Computed values

## diamond cubic silicon, substitutional beryllium impurity ($\mathrm{Be_{Si}}$), charge -2, Td symmetry
PBEsol at r2SCAN's lattice results
mean bond length d_Be–Si from the defect Be to its 4 nearest Si atoms (64-atom host supercell, 1×1×1 k-mesh): 2.197 Å